Calculated properties

According to r2SCAN, orthorhombic Gd2TiO5 has a saturation magnetic polarisation Js of 0.38 T. According to r2SCAN+U, K2Mn3(SO4)3(OH)2·2H2O (Cmc21) has a saturation magnetic polarisation Js of 0.17 T. According to r2SCAN, Co2Pt2GeSi (P4mm) has a saturation magnetic polarisation Js of 0.26 T and a spin polarization at the Fermi level of -72 %. According to r2SCAN, HfZr2Ti (I-4m2) has a saturation magnetic polarisation Js of 0.072 T and a spin polarization at the Fermi level of -9 %.